Crystal & System & Theory & Remark & Result \\
\hline
(110)-oriented germanium in which every top surface atom carries one H atom & etch step (*Ge)(*GeH)2GeH + HF(g) + H2O(g) → (*GeH)2GeHF + *GeH + H2O(g) (HF breaking the Ge-Ge back bond, with H2O as the proton's relay), supercell cross-section 1.36 nm² & r²SCAN+rVV10 & - & length of the new Ge-F bond in the product 1.77 Å; length of the new Ge-H bond in the product 1.54 Å \\
dimerized Si$_{0.5}$Ge$_{0.5}$(100)-(2×1) with all dimer atoms singly capped by hydrogen & etch step (*Ge)(*Si)(*SiH)GeF + HF(g) → (*Ge)(*Si)GeF2 + *SiH2 (HF breaking the Ge-Si dimer bond), reactive Ge (initial bond lengths to F, Si, Si, Ge of 1.77, 2.40, 2.46, 2.44 Å), scission of the 2.46 Å bond, 1.22 nm² supercell & r²SCAN+rVV10 & one random arrangement of the alloy & length of the new Ge-F bond in the product 1.75 Å; length of the new Si-H bond in the product 1.48 Å \\